Calculated properties

r2SCAN+rVV10 gives SnGeO2F4 (space group C2/m) a ΔE_f of -2.3 eV per atom.
HSE06 predicts that Mg₃WN₄ (space group Cm, monoclinic) has a ΔE_f of -0.9 eV per atom.
r²SCAN predicts that Tc2Pt7 (space group C2/m) has a ΔE_f of -0.1 eV per atom.
r²SCAN predicts that ThRh₃Au₂ (space group Cmmm, orthorhombic) has a ΔE_f of -0.4 eV per atom.